First-principles data

yttrium scandium indium nitride Y2Sc5InN8 (No. 21) / DFT-r2SCAN / lattice constant a 6.570 Å / lattice constant b 9.239 Å / lattice constant c 6.572 Å
CrPI (No. 160) / rev-vdW-DF2 / calculated band gap 0.00 eV
lead nickel tungsten oxide Pb2NiWO6 (No. 225) / PET-OMat-S (machine-learned potential) / volume 13.1 Å³ per atom
tin silicide SnSi3 (No. 51), (001)-oriented surface, 11.4 Å film, hydrogen-capped / DFT-PBE / density of states within about 0.2 eV of the Fermi level 0.049 states/eV per atom
Zn4Sn2SiGeN8 (No. 1) / PBE+D3(BJ) / electron effective mass 0.16 electron masses
hafnium titanium oxide HfTiO4 (No. 4) / DFT-PBEsol / mean distance from Ti to its 7 nearest neighbours 2.042 Å
hafnium silicide HfSi (No. 194), (11-20)-oriented surface, 5.6 Å film / DFT-PBEsol (remark: doubtful: it includes the strain energy of another functional's geometry) / surface energy 1.95 J/m²
intermetallic NiFe (No. 59), (100)-oriented surface, 3.8 Å film / PET-OMat-S (machine-learned potential) / surface energy 2.34 J/m²
Hf7TiC4N4 (No. 25), substitutional Mo impurity at the Hf site (Mo_{Hf}) (site 5 of 5), 1 in 14 / DFT-PBE / density of states within about 0.4 eV of the Fermi level 0.258 states/eV per atom
tantalum titanium selenide TaTiSe4 (No. 187), neutral Ti-on-Ta antisite defect (Ti_{Ta}), 24-atom cell, from the pure elements / PBE+D3(BJ) / formation energy -0.48 eV
HfZrSe3S3 (Pm), As substituting for S (site 3 of 3), 1 in 12 / DFT-PBE (remark: doubtful: it includes the strain energy of another functional's geometry) / substitution energy 2.34 eV
CaC2-II (No. 15), (010)-oriented surface, 4.1 Å film / HSE06@PBE / calculated smallest direct gap 4.992 eV